Computed values

r²SCAN+U predicts that VHfO$_{4}$ (space group P2/c, #13) (temperature: 300, grain: 50) (remark: without scattering by spins) has a largest eigenvalue of κ$_{lat}$ (r2SCAN+U, phonon BTE, T = 300 K) of 9.69 W/m·K, a r2SCAN+U BTE mean phonon thermal conductivity at room temperature neglecting phonon-isotope scattering of 8.30 W/m·K, a lattice thermal conductivity along the a axis at room temperature from the Boltzmann transport equation with r2SCAN+U of 9.53 W/m·K, a b-axis κ$_{L}$ at room temperature from the phonon BTE with r2SCAN+U of 6.01 W/m·K and a lattice thermal conductivity along the c axis at room temperature (BTE, r2SCAN+U) of 9.22 W/m·K.
r²SCAN+U gives cubic spinel cobalt ferrite (temperature: 300) (remark: without scattering by spins) a largest eigenvalue of κ$_{lat}$ (r2SCAN+U, phonon BTE, T = 300 K) of 22.31 W/m·K, a r2SCAN+U BTE mean phonon thermal conductivity at room temperature neglecting phonon-isotope scattering of 22.46 W/m·K, a lattice thermal conductivity along the a axis at room temperature from the Boltzmann transport equation with r2SCAN+U of 22.31 W/m·K, a b-axis κ$_{L}$ at room temperature from the phonon BTE with r2SCAN+U of 22.31 W/m·K and a lattice thermal conductivity along the c axis at room temperature (BTE, r2SCAN+U) of 22.31 W/m·K. Experimentally, it has a thermal conductivity of 6.28 W/(m K) (inverse spinel, 298 K, approximate) and a thermal conductivity of 6.28 W/(m K) (inverse spinel, 298 K, approximate value).
r²SCAN+U gives Cu2CoSiO5 (space group C2/c) (temperature: 300) (remark: without scattering by spins) a largest eigenvalue of κ$_{lat}$ (r2SCAN+U, phonon BTE, T = 300 K) of 2.63 W/m·K, a r2SCAN+U BTE mean phonon thermal conductivity at room temperature neglecting phonon-isotope scattering of 1.85 W/m·K, a lattice thermal conductivity along the a axis at room temperature from the Boltzmann transport equation with r2SCAN+U of 1.64 W/m·K, a b-axis κ$_{L}$ at room temperature from the phonon BTE with r2SCAN+U of 1.30 W/m·K and a lattice thermal conductivity along the c axis at room temperature (BTE, r2SCAN+U) of 2.57 W/m·K.
r²SCAN+U predicts that ScVO3 (space group Ibca) (temperature: 300) (remark: without scattering by spins) has a largest eigenvalue of κ$_{lat}$ (r2SCAN+U, phonon BTE, T = 300 K) of 16.75 W/m·K, a r2SCAN+U BTE mean phonon thermal conductivity at room temperature neglecting phonon-isotope scattering of 16.15 W/m·K, a lattice thermal conductivity along the a axis at room temperature from the Boltzmann transport equation with r2SCAN+U of 16.75 W/m·K, a b-axis κ$_{L}$ at room temperature from the phonon BTE with r2SCAN+U of 16.71 W/m·K and a lattice thermal conductivity along the c axis at room temperature (BTE, r2SCAN+U) of 14.98 W/m·K.
r²SCAN+U predicts that BaNiO3 (space group P63cm) (temperature: 300) has a largest eigenvalue of κ$_{lat}$ (r2SCAN+U, phonon BTE, T = 300 K) of 38.22 W/m·K, a r2SCAN+U BTE mean phonon thermal conductivity at room temperature neglecting phonon-isotope scattering of 15.89 W/m·K, a four-phonon contribution to the total scattering rate of heat-carrying phonons at room temperature (BTE, r2SCAN+U) of 12.6 %, a phonon mean free path at 50% cumulative lattice thermal conductivity at room temperature (BTE, r2SCAN+U) of 19.3 nm, a lattice thermal conductivity along the a axis at room temperature from the Boltzmann transport equation with r2SCAN+U of 2.68 W/m·K and a b-axis κ$_{L}$ at room temperature from the phonon BTE with r2SCAN+U of 2.68 W/m·K.
r²SCAN+U gives zinc cobaltite (space group Fd$\bar{3}$m, #227) (temperature: 300) a largest eigenvalue of κ$_{lat}$ (r2SCAN+U, phonon BTE, T = 300 K) of 61.52 W/m·K, a r2SCAN+U BTE mean phonon thermal conductivity at room temperature neglecting phonon-isotope scattering of 64.19 W/m·K, a four-phonon contribution to the total scattering rate of heat-carrying phonons at room temperature (BTE, r2SCAN+U) of 3.8 %, a phonon mean free path at 50% cumulative lattice thermal conductivity at room temperature (BTE, r2SCAN+U) of 246.8 nm, a lattice thermal conductivity along the a axis at room temperature from the Boltzmann transport equation with r2SCAN+U of 61.52 W/m·K and a b-axis κ$_{L}$ at room temperature from the phonon BTE with r2SCAN+U of 61.52 W/m·K.
r²SCAN+U gives Mn$_{2}$PbO$_{6}$ (space group P$\bar{3}$1m, #162) (temperature: 300) (remark: without scattering by spins) a largest eigenvalue of κ$_{lat}$ (r2SCAN+U, phonon BTE, T = 300 K) of 19.08 W/m·K, a r2SCAN+U BTE mean phonon thermal conductivity at room temperature neglecting phonon-isotope scattering of 18.47 W/m·K, a lattice thermal conductivity along the a axis at room temperature from the Boltzmann transport equation with r2SCAN+U of 19.08 W/m·K, a b-axis κ$_{L}$ at room temperature from the phonon BTE with r2SCAN+U of 19.08 W/m·K and a lattice thermal conductivity along the c axis at room temperature (BTE, r2SCAN+U) of 17.02 W/m·K.
r²SCAN+U gives CuGd$_{3}$O$_{6}$ (space group P$\bar{1}$, #2) (temperature: 300) (remark: without scattering by spins) a largest eigenvalue of κ$_{lat}$ (r2SCAN+U, phonon BTE, T = 300 K) of 4.10 W/m·K, a r2SCAN+U BTE mean phonon thermal conductivity at room temperature neglecting phonon-isotope scattering of 3.70 W/m·K, a lattice thermal conductivity along the a axis at room temperature from the Boltzmann transport equation with r2SCAN+U of 4.07 W/m·K, a b-axis κ$_{L}$ at room temperature from the phonon BTE with r2SCAN+U of 3.74 W/m·K and a lattice thermal conductivity along the c axis at room temperature (BTE, r2SCAN+U) of 3.30 W/m·K.
r²SCAN+U+rVV10 gives Ca$_{2}$PN$_{3}$ (space group Cmce, #64) a largest eigenvalue of κ$_{lat}$ (r2SCAN+U, phonon BTE, T = 300 K) of 9.98 W/m·K.
r²SCAN+U predicts that Ti$_{2}$Fe$_{2}$O$_{7}$ (space group P$\bar{1}$, #2) (temperature: 300) (remark: without scattering by spins) has a largest eigenvalue of κ$_{lat}$ (r2SCAN+U, phonon BTE, T = 300 K) of 7.18 W/m·K, a r2SCAN+U BTE mean phonon thermal conductivity at room temperature neglecting phonon-isotope scattering of 6.19 W/m·K, a lattice thermal conductivity along the a axis at room temperature from the Boltzmann transport equation with r2SCAN+U of 5.97 W/m·K, a b-axis κ$_{L}$ at room temperature from the phonon BTE with r2SCAN+U of 5.94 W/m·K and a lattice thermal conductivity along the c axis at room temperature (BTE, r2SCAN+U) of 6.28 W/m·K.
r²SCAN+U predicts that Au$_{2}$NiGeO$_{4}$ (space group P2/c, #13) (temperature: 300) (remark: without scattering by spins) has a largest eigenvalue of κ$_{lat}$ (r2SCAN+U, phonon BTE, T = 300 K) of 20.35 W/m·K, a r2SCAN+U BTE mean phonon thermal conductivity at room temperature neglecting phonon-isotope scattering of 15.41 W/m·K, a lattice thermal conductivity along the a axis at room temperature from the Boltzmann transport equation with r2SCAN+U of 19.63 W/m·K, a b-axis κ$_{L}$ at room temperature from the phonon BTE with r2SCAN+U of 11.84 W/m·K and a lattice thermal conductivity along the c axis at room temperature (BTE, r2SCAN+U) of 13.42 W/m·K.
r²SCAN+U predicts that NiCu$_{2}$O$_{3}$ (space group Pmmn, #59) (temperature: 300, grain: 1) (remark: without scattering by spins) has a largest eigenvalue of κ$_{lat}$ (r2SCAN+U, phonon BTE, T = 300 K) of 25.52 W/m·K, a r2SCAN+U BTE mean phonon thermal conductivity at room temperature neglecting phonon-isotope scattering of 20.80 W/m·K, a lattice thermal conductivity along the a axis at room temperature from the Boltzmann transport equation with r2SCAN+U of 25.52 W/m·K, a b-axis κ$_{L}$ at room temperature from the phonon BTE with r2SCAN+U of 20.11 W/m·K and a lattice thermal conductivity along the c axis at room temperature (BTE, r2SCAN+U) of 15.62 W/m·K.
r²SCAN+U+rVV10 predicts that VMnO$_{4}$ (space group Cmcm, #63) (temperature: 300, grain: 50) (remark: without scattering by spins) has a largest eigenvalue of κ$_{lat}$ (r2SCAN+U, phonon BTE, T = 300 K) of 7.44 W/m·K, a r2SCAN+U BTE mean phonon thermal conductivity at room temperature neglecting phonon-isotope scattering of 6.77 W/m·K, a lattice thermal conductivity along the a axis at room temperature from the Boltzmann transport equation with r2SCAN+U of 7.42 W/m·K, a b-axis κ$_{L}$ at room temperature from the phonon BTE with r2SCAN+U of 5.44 W/m·K and a lattice thermal conductivity along the c axis at room temperature (BTE, r2SCAN+U) of 7.44 W/m·K.
r²SCAN+U gives LaMoO3 (space group Pnma) (temperature: 300, grain: 50) (remark: without scattering by spins) a largest eigenvalue of κ$_{lat}$ (r2SCAN+U, phonon BTE, T = 300 K) of 5.42 W/m·K, a r2SCAN+U BTE mean phonon thermal conductivity at room temperature neglecting phonon-isotope scattering of 5.29 W/m·K, a lattice thermal conductivity along the a axis at room temperature from the Boltzmann transport equation with r2SCAN+U of 5.29 W/m·K, a b-axis κ$_{L}$ at room temperature from the phonon BTE with r2SCAN+U of 4.99 W/m·K and a lattice thermal conductivity along the c axis at room temperature (BTE, r2SCAN+U) of 5.42 W/m·K.
r²SCAN+U gives MoTaCa$_{2}$O$_{6}$ (space group P2$_{1}$/c, #14) (temperature: 300, grain: 20) (remark: without scattering by spins) a largest eigenvalue of κ$_{lat}$ (r2SCAN+U, phonon BTE, T = 300 K) of 6.60 W/m·K, a r2SCAN+U BTE mean phonon thermal conductivity at room temperature neglecting phonon-isotope scattering of 6.25 W/m·K, a lattice thermal conductivity along the a axis at room temperature from the Boltzmann transport equation with r2SCAN+U of 6.23 W/m·K, a b-axis κ$_{L}$ at room temperature from the phonon BTE with r2SCAN+U of 5.93 W/m·K and a lattice thermal conductivity along the c axis at room temperature (BTE, r2SCAN+U) of 6.51 W/m·K.